{"compound": "P2S3 (diphosphorus trisulfide)", "space_group": "P21/m", "method": "r²SCAN+D3(BJ)", "mean distance from the P site to its 5 nearest neighbours [Å]": 2.402}